First-principles data

PBE0@PBE run on ordered ZnSe0.5Te0.5 [R3m], (11-20)-oriented surface, 8.4 Å slab finished: conduction band minimum below the vacuum level = 3.20 eV
MS2 run on zincblende GaAs [F-43m], (110)-oriented surface, 8.2 Å slab finished: conduction band minimum below the vacuum level = 3.96 eV; vs experiment: electron affinity 4.07 eV (single crystal, (110) face, photoelectric threshold minus gap)
r²SCAN+SOC run on ZrWMo2Si4 [Pmm2], substitutional Ta impurity at the W site (Ta_W), 1 out of 4 (remark: doubtful: it includes the strain energy of another functional's geometry) finished: substitutional energy = -0.60 eV
r²SCAN run on NiAg [P-6m2], (11-20)-oriented surface, 5.4 Å slab (remark: doubtful) finished: total magnetic moment per atom = 0.30 μB per atom
GGA-PBE run on C54 TiSi2 [Fddd] finished: DOS within ~0.4 eV of EF = 0.355 states/eV per atom
r²SCAN run on La2LuYO6 [Pm] (remark: doubtful: it includes the strain energy of another functional's geometry) finished: E_mix (ref. La3YO6 and Lu3YO6, both Pm) = 10.14 meV per atom
GGA-PBEsol run on ordered Ba0.5Sr0.5Hf0.5Ti0.5O3 [Pmmm] finished: elastic-constant Debye temperature TD = 546.3 K
GGA-PBE run on Rh3Co7Ru2 [P321] finished: total magnetic moment per atom = 0.76 μB per atom
r²SCAN run on Na2MnN2 [P-3m1], (11-20)-oriented surface, 8.9 Å slab finished: total magnetic moment per atom = 0.46 μB per atom
r²SCAN run on tellurobismuthite (Bi2Te3), isolated sheet, 2 monolayers finished: ionisation energy = 5.25 eV; vs experiment: Bi2Te3 (R-3m): ionisation energy 5.3 eV (photoemission threshold)
r²SCAN+rVV10 run on GeSiCSn [P3m1] finished: DOS within ~0.4 eV of EF = 0.063 states/eV per atom
revPBE run on TaSiC2 [P3m1], (11-20)-oriented surface, 9.7 Å slab finished: DOS within ~0.2 eV of EF = 0.305 states/eV per atom
LDA run on ordered In0.5Ga0.25Al0.25P [I-4], neutral In monovacancy (V_In) (site 1 of 2), cell size N_atoms = 32 (remark: doubtful) finished: net magnetic moment of the simulation cell (spin only) = 0.174 Bohr magnetons, highest spin magnetic moment among all atomic sites = 0.041 Bohr magnetons
GGA-PBEsol run on rocksalt NbC [Fm-3m], (110)-oriented surface, 12.6 Å slab finished: DOS within ~0.2 eV of EF = 0.444 states/eV per atom
GGA-PBEsol run on BeGeAsP [Pm], neutral antisite Be on the Ge sublattice (Be_Ge) (site 2 of 2), pure-element reservoirs, 32-atom supercell (remark: doubtful: it includes the strain energy of another functional's geometry) finished: E_form = 0.57 eV
PET-OMat-S (machine-learned potential) run on BAs, neutral As monovacancy (V_As) in a sheet, B-rich environment, 32 atoms per supercell finished: E_form = 6.24 eV